DFT results

formula; space group; theory; result; observed
Mn5Si3-type Zr5Si3; P63/mcm; DFT-r2SCAN; "density 5.82 g/cm³; energy above competing phases 22 meV/atom; cohesive energy 6.17 eV/atom; states at Fermi level 0.37 per eV per atom"; density 5.9 g/cm³
Y4C7; P21/c; HSE06 with spin-orbit coupling; "excess of the least direct gap over the band gap by HSE06 with spin-orbit coupling 0.37 eV; narrowing of HSE06's band gap by spin-orbit coupling 0.00 eV"; -